Q: What does HSE06 give for a Mn-for-Pt substitution (Mn_{Pt}) in A15 Nb3Pt (Pm-3n, #223) (1 in every 8 substituted)?
A: The substitutional energy is 3.2 eV.

Task: estimate the LDA result for the (101) surface of Mg4Pd5Bi (P4/mmm) (9.5 Å film).
Answer: WF 3.7 eV

Q: What does PET-OMAD-S (machine-learned potential) give for the neutral W vacancy (V_{W}) in WRu3Si2 (P4/mmm, #123) (24-atom cell, chemical potentials of the pure elements)?
A: The E_f is 3.2 eV.

Task: estimate the PBEsol result for a CaY3Zr2N6(100) slab (C2/m, #12) (14.2-Å-thick slab).
Answer: WF 2.8 eV

Task: estimate the LDA result for the (11-20) surface of ZrAgAl (P-6m2) (4.5 Å film).
Answer: WF 4.1 eV

Q: What does PET-OMat-S (machine-learned potential) give for La6InSn2 (P-62m, #189)?
A: The formation energy from the elements is -0.5 eV atom⁻¹.

Task: estimate the PBEsol+DMFT result for Cs2CaMnF6 (Fm-3m).
Answer: largest long-lived d-shell local moment in the paramagnetic state 4.924 μB and maximum instantaneous local moment of a d shell 4.932 μB

Task: estimate the r2SCAN result for a Cd-for-Ag substitution (Cd_{Ag}) in Ag2HgSnS2Te2 (Fmm2, #42) (1 in every 8 substituted).
Answer: substitutional energy -0.4 eV

Q: What does PBEsol give for a Pb-for-Li substitution (Pb_{Li}) in Na2Li2RuO4 (C2/m, #12) (1 in every 6 substituted) (remark: not the ground state)?
A: The net spin magnetization integrated over the cell is 5 μB and the highest spin magnetic moment among all atomic sites is 1.109 μB.

Task: estimate the LDA result for the (110) surface of V4Cr5 (I4/mmm) (12.2 Å film) (remark: doubtful: it includes the strain energy of another functional's geometry).
Answer: surface energy γ 3.3 J/m^2

Task: estimate the PBEsol result for a Ta-for-Sc substitution (Ta_{Sc}) (14-fold site) in Sc4PtPd2Zn (R-3m, #166) (1 in every 16 substituted).
Answer: density of states within about 0.4 eV of the Fermi energy 0.771 states/eV per atom

Task: estimate the MACE-MPA-0 (machine-learned potential) result for La3Al3Ga2SnO14 (P321, #150).
Answer: Debye temperature (elastic) 388.6 K

Task: estimate the HSE06 result for Li4Tl2Al2Se5S3 (P1, #1).
Answer: theoretical band gap 2.6 eV

Q: What does HSE06 give for a TaV2Ru(110) slab (F-43m, #216) (4.3-Å-thick slab)?
A: The theoretical band gap is 0.0 eV.

Task: estimate the PBEsol result for the neutral In vacancy (V_{In}) in Mg3Pd4In2 (P-3m1, #164) (simulation box of 36 atoms).
Answer: density of states within about 0.4 eV of the Fermi energy 0.362 states/eV per atom

Q: What does r²SCAN+SOC give for a neutral Ti-on-Pt antisite (site 1 of 4) in TiPt9Pd2 (P4/mmm) (24-atom cell)?
A: The density of states within about 0.4 eV of the Fermi energy is 1.021 states/eV per atom.